{"compound": "amorphous InGaZnO4", "system": "In atom (bonded to 5 O; 3.72 Å from the defect) at interstitial H (charge -1; as H on metal; nearest metals Ga at 1.7 Å, Zn at 1.8 Å, Ga at 2.9 Å, Zn at 2.9 Å and Ga at 3.2 Å)", "method": "r2SCAN meta-GGA", "remark": "such values missed their lab check, which had only other elements; a learned potential made the glass; usually not the lowest form at this charge", "C_Q (e²qQ/h) of ¹¹⁵In [MHz]": 195, "quadrupolar asymmetry": 0.55}
{"compound": "a-InGaZnO (In:Ga:Zn = 3:1:2)", "system": "In atom (bonded to 6 O at 2.09 to 2.31 Å), quenched structure 1, no defects", "method": "r2SCAN meta-GGA", "remark": "such values missed their lab check, which had only other elements; a learned potential made the glass", "C_Q (e²qQ/h) of ¹¹⁵In [MHz]": 209, "quadrupolar asymmetry": 0.72}
{"compound": "a-InGaZnO (In:Ga:Zn = 3:1:1)", "system": "In atom (bonded to 5 O; 2.97 Å from the defect) at interstitial H (charge +1; as a hydroxyl; nearest metals Zn at 2.5 Å, In at 2.7 Å, Zn at 2.7 Å, In at 2.8 Å and Zn at 2.8 Å)", "method": "LAK on r²SCAN geometries", "remark": "such values missed their lab check, which had only other elements; a learned potential made the glass", "C_Q (e²qQ/h) of ¹¹⁵In [MHz]": 248}
{"compound": "amorphous In-Ga-O with In:Ga = 3:1", "system": "In atom (neighbours O at 2.05, 2.11, 2.12, 2.20, 2.23 and 2.27 Å; nearest metal Ga at 2.85 Å; 2.73 Å from the defect) at interstitial H (charge +1; as a hydroxyl; nearest metals In at 2.5 Å, In at 2.7 Å, In at 2.7 Å, In at 2.9 Å and In at 3.0 Å)", "method": "LAK on r²SCAN geometries", "remark": "such values missed their lab check, which had only other elements; a learned potential made the glass; includes a lasting rearrangement of the glass", "C_Q (e²qQ/h) of ¹¹⁵In [MHz]": -241, "quadrupolar asymmetry": 0.69}